DFT results

With DD-PBE0 on HSE06 geometries, we obtain for the point defect Ir(Ti) in rutile (TiO2) (charge 0, spin 1/2, about C2h symmetry, nucleus: Ti with 6 O at 1.92 to 1.99 Å, 3.59 Å from the atom with the most spin, mean of 4 alike) (remark: hardly checked against measurements for such a metal) a ⁴⁷Ti Fermi contact term a_iso of 0.54 MHz and a ⁴⁷Ti anisotropic hyperfine coupling b (A∥ = a + 2b) of -0.14 MHz.

Calculations on O(C)–Ti(Si) in 4H-SiC in P63mc (4H polytype, charge -1, spin 1/2, on the hexagonal site of C and the quasi-cubic site of Si, about Cs symmetry, nucleus: Ti with 1 O at 2.04 Å, 3 C at 2.07 to 2.30 Å and 1 Si at 2.61 Å, part of the defect and with the most spin) with PBEsol on HSE06 geometries (remark: transition-metal guests' couplings missed their lab check; much of the isotropic part may be the PAW potential's error; the orbital term is left out, and may be large) yield a ⁴⁷Ti Fermi contact term a_iso of 14.6 MHz.

Calculations on Si(Ga)–Ti(Ga) in monoclinic Ga2O3 (charge +1, spin 1/2, on the Ga site with 4 O at a mean 1.84 Å and the Ga site with 6 O at a mean 2.00 Å, about Cs symmetry, nucleus: Ti with 6 O at 1.96 to 2.14 Å, part of the defect and with the most spin) with r²SCAN on HSE06 geometries (remark: transition-metal guests' couplings missed their lab check; much of the isotropic part may be the PAW potential's error; the orbital term is left out, and may be large; in a test radical the isotropic part was over 25% off the all-electron value) yield a ⁴⁷Ti Fermi contact term a_iso of 18.6 MHz.

With r²SCAN on HSE06 geometries, we obtain for Ti(Zr)–V(O) in monoclinic ZrO2 (charge +1, spin 1/2, on the O site with 3 Zr at a mean 2.09 Å, about C1 symmetry, nucleus: Ti with 6 O at 1.95 to 2.33 Å, part of the defect and with the most spin) (remark: transition-metal guests' couplings missed their lab check; much of the isotropic part may be the PAW potential's error; the orbital term is left out, and may be large; in a test radical the isotropic part was over 25% off the all-electron value) a ⁴⁷Ti Fermi contact term a_iso of -0.67 MHz.

Calculations on Mg(Si)–Ti(Si) in β-Si3N4 (charge -1, spin 1/2, about C1 symmetry, nucleus: Ti with 4 N at 1.77 to 1.91 Å, part of the defect, 4.59 Å from the atom with the most spin) with DD-PBE0 on HSE06 geometries (remark: transition-metal guests' couplings missed their lab check) yield a ⁴⁷Ti Fermi contact term a_iso of 0.10 MHz and a ⁴⁷Ti anisotropic hyperfine coupling b (A∥ = a + 2b) of -0.03 MHz.

Calculations on the point defect Pd(Ti) in antiferrodistortive TiSrO3 (charge -2, spin 1, about Ci symmetry, nucleus: Ti with 6 O at 1.80 to 2.02 Å, 3.89 Å from the atom with the most spin, mean of 2 alike) with DD-PBE0 on HSE06 geometries (remark: hardly checked against measurements for such a metal; much of the isotropic part may be the PAW potential's error; some of the distortion may be the host's own; the orbital term is left out, and may be large) yield a ⁴⁷Ti Fermi contact term a_iso of -3.40 MHz.